* La2Rh5Ga2Sn [P4/mbm]: DFT (r2SCAN) mean Bader basin volume (La) 19.4 Å³, mean Bader basin volume (Rh) 19.5 Å³, mean Bader basin volume (Ga) 12.2 Å³, mean Bader basin volume (Sn) 20.0 Å³
* ZnSbI [Cmcm, no. 63]: hybrid DFT (HSE06) theoretical band gap 1.20 eV
* IrNiHfMg [F-43m, no. 216]: DFT (r2SCAN) reflectance (450 nm) 36 %, reflectance (550 nm) 34 %, reflectance (633 nm) 45 %, reflectance (650 nm) 48 %
* ScInCrF6 [C2]: r2SCAN+U mean spins with what they induce (Cr) 4 μB
* Ir4CaGe6 [I-42m, no. 121]: DFT (r2SCAN) field gradient Vzz (Ca) 4.44 ×10²¹ V/m², field gradient's asymmetry (Ca) 0.00, quadrupole coupling size (Ca) 4.38 MHz, highest NQR line (Ca) 0.938 MHz
* Sn3Rh9Ho3Si2 [P-62m, no. 189]: DFT (r2SCAN) bulk modulus 170 GPa
* C10H12MnN2O6 [C2/c]: r2SCAN+rVV10 mean electron mass 3.80 electron masses
* LaLiOS [P4/nmm, no. 129]: r2SCAN with spin–orbit coupling valence split off energy 0.13 eV, valence spin splitting 0.00 meV, valence spin splitting coefficient α 0.00 eV Å, conduction spin splitting 0.00 meV, conduction spin splitting coefficient α 0.00 eV Å
* WO2F [Pc, no. 7]: r2SCAN+U bulk over shear modulus 1.04, longitudinal sound speed 4.98 km/s, transverse sound speed 3.24 km/s, mean sound speed 3.55 km/s, Debye temperature 433 K, minimum lattice thermal conductivity 1.1 W/(m K)
* CrBeNaTe3 [Cmcm, no. 63]: r2SCAN+rVV10 volume 25.0 Å³ per atom
* ZrSnO4 [Cmmm]: r2SCAN shifted to the HSE06 gap refractive index at long wavelengths 1.99, electronic permittivity 3.97, refractive index at 589 nm 2.03, birefringence at long wavelengths 0.116, birefringence at 589 nm 0.120, Abbe number 38
* CdReO4I [C2/m]: DFT (r2SCAN) mean Bader basin volume (Cd) 16.8 Å³, mean Bader basin volume (Re) 12.4 Å³, mean Bader basin volume (O) 18.0 Å³, mean Bader basin volume (I) 47.5 Å³
* PdCo2Zr2Hf5 [P4/mbm, no. 127]: DFT (r2SCAN) states at the Fermi level per eV per atom of its element (Hf 5d) 0.82, states at the Fermi level per eV per atom of its element (Zr 4d) 1.43, states at the Fermi level per eV per atom of its element (Co 3d) 0.37, states at the Fermi level per eV per atom of its element (Pd 4d) 0.33
* SnRh5Mg6 [Immm, no. 71]: DFT (r2SCAN) mean Bader basin volume (Mg) 5.3 Å³, mean Bader basin volume (Rh) 26.0 Å³, mean Bader basin volume (Sn) 25.6 Å³
* AlGa14In [Amm2, no. 38]: DFT (r2SCAN) interband ε2 (3 eV) 4.4, interband ε2 (5 eV) 0.89
* Mg5Hg3 [P63/mcm]: DFT (r2SCAN) colour CIELAB (L*) 91, colour CIELAB (a*) 0.00, colour CIELAB (b*) -1, colour CIELAB (C*) 1
* Cs3P6N11 [P4_132, no. 213]: DFT (r2SCAN) field gradient Vzz (P) 4.54 ×10²¹ V/m², field gradient's asymmetry (P) 0.74
* La3Al2Ge2 [Immm]: DFT (r2SCAN) elastic constant (C11) 150 GPa, elastic constant (C12) 42.1 GPa, elastic constant (C13) 26.9 GPa, elastic constant (C22) 98.6 GPa, elastic constant (C23) 39.3 GPa, elastic constant (C33) 137 GPa
* LiBa2Fe2N3 [C2/c]: hybrid DFT (HSE06) theoretical least direct gap 1.60 eV
* Rb6SbO5Cl [F-43m, no. 216]: DFT (r2SCAN) r2SCAN gap without the coupling 1.52 eV
* In3PtPd2Sc3 [P-62m, no. 189]: DFT (r2SCAN) plasma frequency 3.41 eV, rms Fermi velocity 3.07 ×10⁵ m/s, resistivity times mean free path 15.5 ×10⁻¹⁶ Ω m², lowest plasma frequency 2.95 eV, highest plasma frequency 4.19 eV, resistivity times mean free path along best axis 10.2 ×10⁻¹⁶ Ω m²
* Ce3CI5 [P-1]: r2SCAN+U electrons per atom (filled shells, Ce 5d) 2.0, electrons per atom (filled shells, Ce 4f) 1.2, band centre from the valence band top (filled shells, Ce 4f) -1.42 eV, electrons per atom (filled shells, C 2p) 3.0, electrons per atom (filled shells, I 5p) 5.2, band centre from the valence band top (filled shells, I 5p) -4.03 eV
* Mn4Y3CaO12 [Pm, no. 6]: r2SCAN+U states at the Fermi level 0.072 per eV per atom
* PtTa2Se2S4 [C2/m, no. 12]: r2SCAN+rVV10 field gradient Vzz (Ta) 11.9 ×10²¹ V/m², field gradient's asymmetry (Ta) 0.97, quadrupole coupling size (Ta) 909 MHz, highest NQR line (Ta) 175 MHz, field gradient Vzz (Se) 14.1 ×10²¹ V/m², field gradient's asymmetry (Se) 0.82